DFT results

DFT-r2SCAN predicts that V$_2$Fe$_3$Si (vanadium iron silicide) (P6$_3$/mmc, hexagonal) has an intraband plasma frequency of 2.29 eV, a Fermi-surface rms average of v$_F$ of 1.57 ×10⁵ m/s, a resistivity–mean free path product (ρλ) of 15.8 ×10⁻¹⁶ Ω m², a minimum plasma frequency of 1.87 eV, a maximum plasma frequency of 2.95 eV and a ρλ along the most favorable axis of 9.70 ×10⁻¹⁶ Ω m².
DFT-r2SCAN predicts that intermetallic VNi$_5$Pt$_2$ (Pbam, orthorhombic) has an intraband plasma frequency of 3.30 eV, a Fermi-surface rms average of v$_F$ of 1.98 ×10⁵ m/s, a resistivity–mean free path product (ρλ) of 11.6 ×10⁻¹⁶ Ω m², a minimum plasma frequency of 2.82 eV, a maximum plasma frequency of 3.63 eV and a ρλ along the most favorable axis of 9.08 ×10⁻¹⁶ Ω m².
DFT-r2SCAN predicts that La4GaC (Cmc21) has an intraband plasma frequency of 2.02 eV, a Fermi-surface rms average of v$_F$ of 2.57 ×10⁵ m/s, a resistivity–mean free path product (ρλ) of 33.2 ×10⁻¹⁶ Ω m², a minimum plasma frequency of 1.68 eV, a maximum plasma frequency of 2.26 eV and a ρλ along the most favorable axis of 28.2 ×10⁻¹⁶ Ω m².
DFT-r2SCAN gives Ti3FeN (Cmcm) an intraband plasma frequency of 1.47 eV, a Fermi-surface rms average of v$_F$ of 1.61 ×10⁵ m/s, a resistivity–mean free path product (ρλ) of 40.0 ×10⁻¹⁶ Ω m², a minimum plasma frequency of 1.01 eV, a maximum plasma frequency of 1.92 eV and a ρλ along the most favorable axis of 25.0 ×10⁻¹⁶ Ω m².
DFT-r2SCAN predicts that intermetallic Cu$_2$InSn (Pmm2, orthorhombic) has an intraband plasma frequency of 6.04 eV, a Fermi-surface rms average of v$_F$ of 8.50 ×10⁵ m/s, a resistivity–mean free path product (ρλ) of 12.5 ×10⁻¹⁶ Ω m², a minimum plasma frequency of 5.64 eV, a maximum plasma frequency of 6.26 eV and a ρλ along the most favorable axis of 12.0 ×10⁻¹⁶ Ω m².
DFT-r2SCAN predicts that intermetallic Pd$_3$Pt$_4$Cu (C2/m, monoclinic) has an intraband plasma frequency of 4.68 eV, a Fermi-surface rms average of v$_F$ of 3.06 ×10⁵ m/s, a resistivity–mean free path product (ρλ) of 8.13 ×10⁻¹⁶ Ω m², a minimum plasma frequency of 4.08 eV, a maximum plasma frequency of 4.97 eV and a ρλ along the most favorable axis of 7.06 ×10⁻¹⁶ Ω m².
DFT-r2SCAN gives intermetallic DyNiGa$_2$ (Cmcm, orthorhombic) an intraband plasma frequency of 4.01 eV, a Fermi-surface rms average of v$_F$ of 5.40 ×10⁵ m/s, a resistivity–mean free path product (ρλ) of 17.4 ×10⁻¹⁶ Ω m², a minimum plasma frequency of 3.21 eV, a maximum plasma frequency of 4.87 eV and a ρλ along the most favorable axis of 11.8 ×10⁻¹⁶ Ω m².
DFT-r2SCAN gives intermetallic Mg$_2$Pt$_9$Zn (P4/mmm, tetragonal) an intraband plasma frequency of 5.76 eV, a Fermi-surface rms average of v$_F$ of 4.49 ×10⁵ m/s, a resistivity–mean free path product (ρλ) of 7.56 ×10⁻¹⁶ Ω m², a minimum plasma frequency of 5.28 eV, a maximum plasma frequency of 5.99 eV and a ρλ along the most favorable axis of 7.08 ×10⁻¹⁶ Ω m².
DFT-r2SCAN gives Ca$_3$Pt$_2$Si$_4$ (calcium platinum silicide) (C2/m, monoclinic) an intraband plasma frequency of 4.08 eV, a Fermi-surface rms average of v$_F$ of 7.08 ×10⁵ m/s, a resistivity–mean free path product (ρλ) of 22.5 ×10⁻¹⁶ Ω m², a minimum plasma frequency of 1.43 eV, a maximum plasma frequency of 5.77 eV and a ρλ along the most favorable axis of 11.9 ×10⁻¹⁶ Ω m².
DFT-r2SCAN gives intermetallic Ag$_9$Zn$_2$Al (P4/mmm, tetragonal) an intraband plasma frequency of 7.79 eV, a Fermi-surface rms average of v$_F$ of 11.8 ×10⁵ m/s, a resistivity–mean free path product (ρλ) of 9.86 ×10⁻¹⁶ Ω m², a minimum plasma frequency of 7.56 eV, a maximum plasma frequency of 7.91 eV and a ρλ along the most favorable axis of 9.46 ×10⁻¹⁶ Ω m².
DFT-r2SCAN predicts that intermetallic La$_2$Ni$_{15}$Ag$_2$ (R$\bar{3}$m, rhombohedral) has an intraband plasma frequency of 2.83 eV, a Fermi-surface rms average of v$_F$ of 1.86 ×10⁵ m/s, a resistivity–mean free path product (ρλ) of 16.4 ×10⁻¹⁶ Ω m², a minimum plasma frequency of 2.81 eV, a maximum plasma frequency of 2.88 eV and a ρλ along the most favorable axis of 15.4 ×10⁻¹⁶ Ω m².
DFT-r2SCAN gives intermetallic Pd$_2$PtCu$_2$Au$_2$ (C2/m, monoclinic) an intraband plasma frequency of 4.13 eV, a Fermi-surface rms average of v$_F$ of 4.45 ×10⁵ m/s, a resistivity–mean free path product (ρλ) of 16.1 ×10⁻¹⁶ Ω m², a minimum plasma frequency of 4.02 eV, a maximum plasma frequency of 4.31 eV and a ρλ along the most favorable axis of 14.3 ×10⁻¹⁶ Ω m².
DFT-r2SCAN gives intermetallic Fe$_5$Rh$_4$Ir (P4/mmm, tetragonal) an intraband plasma frequency of 5.29 eV, a Fermi-surface rms average of v$_F$ of 4.13 ×10⁵ m/s, a resistivity–mean free path product (ρλ) of 10.7 ×10⁻¹⁶ Ω m², a minimum plasma frequency of 4.90 eV, a maximum plasma frequency of 5.48 eV and a ρλ along the most favorable axis of 9.68 ×10⁻¹⁶ Ω m².
DFT-r2SCAN gives intermetallic PtAu$_3$In$_2$ (C2/m, monoclinic) an intraband plasma frequency of 5.69 eV, a Fermi-surface rms average of v$_F$ of 8.81 ×10⁵ m/s, a resistivity–mean free path product (ρλ) of 14.4 ×10⁻¹⁶ Ω m², a minimum plasma frequency of 5.34 eV, a maximum plasma frequency of 6.14 eV and a ρλ along the most favorable axis of 12.7 ×10⁻¹⁶ Ω m².
DFT-r2SCAN gives intermetallic Zr$_5$ZnBi$_3$ (P6$_3$/mcm, hexagonal) an intraband plasma frequency of 2.40 eV, a Fermi-surface rms average of v$_F$ of 3.34 ×10⁵ m/s, a resistivity–mean free path product (ρλ) of 30.5 ×10⁻¹⁶ Ω m², a minimum plasma frequency of 2.33 eV, a maximum plasma frequency of 2.54 eV and a ρλ along the most favorable axis of 28.9 ×10⁻¹⁶ Ω m².
DFT-r2SCAN predicts that intermetallic MgTi$_2$Pt$_4$Zn (R$\bar{3}$m, rhombohedral) has an intraband plasma frequency of 5.15 eV, a Fermi-surface rms average of v$_F$ of 5.00 ×10⁵ m/s, a resistivity–mean free path product (ρλ) of 9.48 ×10⁻¹⁶ Ω m², a minimum plasma frequency of 5.12 eV, a maximum plasma frequency of 5.17 eV and a ρλ along the most favorable axis of 9.43 ×10⁻¹⁶ Ω m².
DFT-r2SCAN predicts that Hf$_2$TiPdN (hafnium titanium palladium nitride) (P4/mmm, tetragonal) has an intraband plasma frequency of 3.37 eV, a Fermi-surface rms average of v$_F$ of 4.16 ×10⁵ m/s, a resistivity–mean free path product (ρλ) of 19.5 ×10⁻¹⁶ Ω m², a minimum plasma frequency of 3.35 eV, a maximum plasma frequency of 3.42 eV and a ρλ along the most favorable axis of 17.5 ×10⁻¹⁶ Ω m².
DFT-r2SCAN predicts that intermetallic ScIrGa$_5$ (P4/mmm, tetragonal) has an intraband plasma frequency of 4.99 eV, a Fermi-surface rms average of v$_F$ of 7.31 ×10⁵ m/s, a resistivity–mean free path product (ρλ) of 15.3 ×10⁻¹⁶ Ω m², a minimum plasma frequency of 4.21 eV, a maximum plasma frequency of 5.34 eV and a ρλ along the most favorable axis of 13.5 ×10⁻¹⁶ Ω m².
DFT-r2SCAN predicts that intermetallic Rh$_6$PtAl (C2/m, monoclinic) has an intraband plasma frequency of 3.63 eV, a Fermi-surface rms average of v$_F$ of 2.53 ×10⁵ m/s, a resistivity–mean free path product (ρλ) of 10.7 ×10⁻¹⁶ Ω m², a minimum plasma frequency of 3.23 eV, a maximum plasma frequency of 3.82 eV and a ρλ along the most favorable axis of 9.59 ×10⁻¹⁶ Ω m².
DFT-r2SCAN gives intermetallic YAgAu (P4/nmm, tetragonal) an intraband plasma frequency of 4.30 eV, a Fermi-surface rms average of v$_F$ of 6.69 ×10⁵ m/s, a resistivity–mean free path product (ρλ) of 18.8 ×10⁻¹⁶ Ω m², a minimum plasma frequency of 3.83 eV, a maximum plasma frequency of 4.51 eV and a ρλ along the most favorable axis of 16.9 ×10⁻¹⁶ Ω m².
DFT-r2SCAN gives Y$_2$Rh$_3$Sb (yttrium rhodium antimonide) (P6$_3$/mmc, hexagonal) an intraband plasma frequency of 2.57 eV, a Fermi-surface rms average of v$_F$ of 3.24 ×10⁵ m/s, a resistivity–mean free path product (ρλ) of 25.9 ×10⁻¹⁶ Ω m², a minimum plasma frequency of 1.99 eV, a maximum plasma frequency of 3.45 eV and a ρλ along the most favorable axis of 14.9 ×10⁻¹⁶ Ω m².
r2SCAN+rVV10 gives InSe$_5$Sr$_2$Te (Cmc2$_1$, orthorhombic) an intraband plasma frequency of 1.95 eV, a Fermi-surface rms average of v$_F$ of 8.54 ×10⁵ m/s, a resistivity–mean free path product (ρλ) of 111 ×10⁻¹⁶ Ω m², a minimum plasma frequency of 0.08 eV, a maximum plasma frequency of 3.36 eV and a ρλ along the most favorable axis of 37.2 ×10⁻¹⁶ Ω m².
DFT-r2SCAN gives C$_2$O$_6$PtYb (P$\bar{1}$, triclinic) an intraband plasma frequency of 0.67 eV, a Fermi-surface rms average of v$_F$ of 0.67 ×10⁵ m/s, a resistivity–mean free path product (ρλ) of 87.4 ×10⁻¹⁶ Ω m², a minimum plasma frequency of 0.24 eV, a maximum plasma frequency of 0.99 eV and a ρλ along the most favorable axis of 41.7 ×10⁻¹⁶ Ω m².
DFT-r2SCAN gives intermetallic BaAl$_2$ (P6/mmm, hexagonal) an intraband plasma frequency of 2.72 eV, a Fermi-surface rms average of v$_F$ of 3.86 ×10⁵ m/s, a resistivity–mean free path product (ρλ) of 29.0 ×10⁻¹⁶ Ω m², a minimum plasma frequency of 1.54 eV, a maximum plasma frequency of 3.14 eV and a ρλ along the most favorable axis of 22.1 ×10⁻¹⁶ Ω m².
DFT-r2SCAN gives intermetallic SrZn$_4$Ga$_2$ (Cmmm, orthorhombic) an intraband plasma frequency of 6.23 eV, a Fermi-surface rms average of v$_F$ of 10.1 ×10⁵ m/s, a resistivity–mean free path product (ρλ) of 13.3 ×10⁻¹⁶ Ω m², a minimum plasma frequency of 5.80 eV, a maximum plasma frequency of 6.49 eV and a ρλ along the most favorable axis of 12.3 ×10⁻¹⁶ Ω m².
DFT-r2SCAN predicts that TaRhGa2 (P4/mmm) has an intraband plasma frequency of 4.99 eV, a Fermi-surface rms average of v$_F$ of 6.54 ×10⁵ m/s, a resistivity–mean free path product (ρλ) of 14.1 ×10⁻¹⁶ Ω m², a minimum plasma frequency of 4.98 eV, a maximum plasma frequency of 5.00 eV and a ρλ along the most favorable axis of 14.0 ×10⁻¹⁶ Ω m².
DFT-r2SCAN gives HfGaGe (hafnium gallium germanide) (Cmcm, orthorhombic) an intraband plasma frequency of 5.19 eV, a Fermi-surface rms average of v$_F$ of 7.19 ×10⁵ m/s, a resistivity–mean free path product (ρλ) of 14.0 ×10⁻¹⁶ Ω m², a minimum plasma frequency of 4.12 eV, a maximum plasma frequency of 5.71 eV and a ρλ along the most favorable axis of 11.2 ×10⁻¹⁶ Ω m².
DFT-r2SCAN predicts that intermetallic BaMg$_4$Cu (Pmma, orthorhombic) has an intraband plasma frequency of 3.84 eV, a Fermi-surface rms average of v$_F$ of 4.74 ×10⁵ m/s, a resistivity–mean free path product (ρλ) of 18.3 ×10⁻¹⁶ Ω m², a minimum plasma frequency of 2.37 eV, a maximum plasma frequency of 4.80 eV and a ρλ along the most favorable axis of 12.5 ×10⁻¹⁶ Ω m².
DFT-r2SCAN predicts that intermetallic LaMg$_7$Al$_5$ (Imm2, orthorhombic) has an intraband plasma frequency of 4.72 eV, a Fermi-surface rms average of v$_F$ of 6.95 ×10⁵ m/s, a resistivity–mean free path product (ρλ) of 16.3 ×10⁻¹⁶ Ω m², a minimum plasma frequency of 3.95 eV, a maximum plasma frequency of 5.59 eV and a ρλ along the most favorable axis of 12.5 ×10⁻¹⁶ Ω m².
DFT-r2SCAN predicts that Sr2GaSnS5 (Cmc21) has an intraband plasma frequency of 1.76 eV, a Fermi-surface rms average of v$_F$ of 2.63 ×10⁵ m/s, a resistivity–mean free path product (ρλ) of 44.2 ×10⁻¹⁶ Ω m², a minimum plasma frequency of 1.34 eV, a maximum plasma frequency of 2.27 eV and a ρλ along the most favorable axis of 25.2 ×10⁻¹⁶ Ω m².
DFT-r2SCAN gives SrYPdSe3 (Cmcm) an intraband plasma frequency of 1.91 eV, a Fermi-surface rms average of v$_F$ of 2.34 ×10⁵ m/s, a resistivity–mean free path product (ρλ) of 34.0 ×10⁻¹⁶ Ω m², a minimum plasma frequency of 1.24 eV, a maximum plasma frequency of 2.49 eV and a ρλ along the most favorable axis of 20.1 ×10⁻¹⁶ Ω m².
DFT-r2SCAN predicts that Ti2V4Au3C3 (C2/c) has an intraband plasma frequency of 2.38 eV, a Fermi-surface rms average of v$_F$ of 2.07 ×10⁵ m/s, a resistivity–mean free path product (ρλ) of 21.5 ×10⁻¹⁶ Ω m², a minimum plasma frequency of 2.14 eV, a maximum plasma frequency of 2.56 eV and a ρλ along the most favorable axis of 18.8 ×10⁻¹⁶ Ω m².